[DFT-r2SCAN] monoclinic HfO2 in P2_1/c, C-Sn pair (CO–SnHf), defect charge +2, O site with CN = 3, host d(O–Hf) = 2.04–2.14 Å: Bader charge of O (one atom 2.0 Å from the defect's centre) = -1.24 e, Bader charge of O (one atom 2.2 Å from the defect's centre) = -1.27 e, Bader charge of O (one atom 2.4 Å from the defect's centre) = -1.34 e, Bader charge of O (one atom 2.5 Å from the defect's centre, the lower in value of 2 sorts there) = -1.33 e, Bader charge of O (one atom 2.5 Å from the defect's centre, the higher in value of 2 sorts there) = -1.24 e, Bader charge of Hf (one atom 2.8 Å from the defect's centre) = 2.58 e
[r²SCAN on r²SCAN+rVV10 geometries] α-cristobalite SiO2(101) with 4.9 single silanols per nm², O atom (in C9H17N2O3Zr; bonded to C and O; accepting an H bond from O; one of 2 alike) of the adsorbed product of the step O-Zr(C5H5)(NMe2)2* + O3 → O-Zr(NMe2)2(C5H5O3)* (earlier: ZrCp(NMe2)3 binds at O-H and loses NMe2 as HNMe2), coverage 0.61 per nm² (remark: the product may have lower forms; less sure, as electrons probably drifted into a level that the hole pulls down): Bader charge of O (with the core hole, counting its charge) = -0.34 e, adsorbate's gain of Bader electrons with the core hole (which overstates the charge transfer) = 0.10